Computed values

r²SCAN + SOC gives Ag3Ge5P6 [I-43m, #217] an energy separation of the spin-split valence bands of 0.00 meV and a CB spin splitting of 0.00 meV.

r²SCAN+rVV10 predicts that C20H14I2N4O2 [P-1, #2] has a closest H–N contact distance of 1.02 Å, a closest C–H contact distance of 1.08 Å, a closest C–C contact distance of 1.23 Å, a closest C–O contact distance of 1.23 Å, a closest C–N contact distance of 1.33 Å and a closest C–I contact distance of 2.01 Å.

r2SCAN gives SrNiIn3 [I4mm, #107] a principal EFG component Vzz at the Sr site of 2.86 ×10²¹ V/m², a strontium electric field gradient (EFG) asymmetry parameter of 0.00, a Sr NQCC (absolute value) of 21.1 MHz and a highest zero-field quadrupole resonance frequency of the Sr nuclei of 3.51 MHz.

r2SCAN predicts that CrCo3P4 [Pm] has a partial DOS of Cr 3d states at EF per eV and Cr atom of 0.73, a partial DOS of Co 3d states at EF per eV and Co atom of 0.34 and a partial DOS of P 3p states at EF per eV and P atom of 0.084.

r2SCAN gives ZrV2B6 [P6/mmm, #191] an absorption cross section per unit volume of a small sphere in water from 400 to 700 nm of 16 μm²/μm³ and an absorption cross section per unit volume of a small sphere in water from 700 to 1350 nm of 4.9 μm²/μm³.

r2SCAN predicts that Co4NiRhIr2 [P4/mmm, #123] has a volume of 12.4 Å³/atom.

r2SCAN gives Y2Co3Ru3B4 [P2/m, #10] a number of 2p electrons per boron atom in filled states of 2.5 and a DOS-weighted average of E − EF over occupied B 2p states of -3.88 eV.

r²SCAN+U+rVV10 predicts that MnIn2Cl2F2 [C2/m] has an intralayer electron effective mass of 0.38 m₀, a density of states effective mass for electrons of 0.84 m₀, a 300 K effective density of conduction-band states NC of 1.9e+19 cm⁻³, a ΔE to next CB (same spin) of 0.36 eV, a hole effective mass of 1.2 m₀ and an effective mass of holes within the layers of 0.90 m₀.

r²SCAN+rVV10 predicts that K2LiGaBi2 [Ibam] has an effective mass of holes in the a direction of 0.28 m₀, an effective hole mass along the crystallographic c axis of 0.48 m₀ and a hole effective mass along the b axis of 30 m₀.

r2SCAN predicts that Rb2MgBe2Se4 [C2/m, #12] has a principal EFG component Vzz at the Rb site of -4.32 ×10²¹ V/m², a rubidium electric field gradient (EFG) asymmetry parameter of 0.28, a Rb NQCC (absolute value) of 13.9 MHz, a highest zero-field quadrupole resonance frequency of the Rb nuclei of 7.05 MHz, a principal EFG component Vzz at the Mg site of 2.36 ×10²¹ V/m² and a magnesium electric field gradient (EFG) asymmetry parameter of 0.00.

r²SCAN+rVV10 gives TeSO4 [C2/c, #15] a heat of formation of -1.03 eV atom⁻¹.

r2SCAN gives Sc2AuGa2 [P4/mbm, #127] a reflectance at 450 nm of 53 %, a reflectance at 550 nm of 46 %, a reflectance at 633 nm of 48 % and a reflectance at 650 nm of 49 %.

r2SCAN gives YbPdH3 [Pm-3m, #221] a Re εr at 633 nm wavelength of 0.38 and an imaginary part of the dielectric constant at a wavelength of 633 nm of 3.9.

r2SCAN predicts that CuAlGeS4 [I-4, #82] has a principal EFG component Vzz at the Cu site of 2.11 ×10²¹ V/m², a copper electric field gradient (EFG) asymmetry parameter of 0.00, a Cu NQCC (absolute value) of 11.2 MHz, a highest zero-field quadrupole resonance frequency of the Cu nuclei of 5.61 MHz, a principal EFG component Vzz at the Al site of -0.082 ×10²¹ V/m² and an aluminum electric field gradient (EFG) asymmetry parameter of 0.00.

r2SCAN gives LiRh3Si2 [P-3m1, #164] an unscreened plasma frequency of 4.85 eV, an rms electron group velocity at EF of 6.75 ×10⁵ m/s, a ρ·λ of 16.5 ×10⁻¹⁶ Ω m², a smallest principal plasma frequency of 4.80 eV, a maximum plasma energy ħω_p of 4.94 eV and a figure of merit ρλ along the optimal transport axis of 16.2 ×10⁻¹⁶ Ω m².

r²SCAN+rVV10 gives C3H12B5NO10 [P-1, #2] a number of 2p electrons per oxygen atom in filled states of 4.9, a VBM-referenced center of mass of the occupied O 2p partial DOS of -2.85 eV, a number of 2p electrons per nitrogen atom in filled states of 4.0 and a VBM-referenced center of mass of the occupied N 2p partial DOS of -6.52 eV.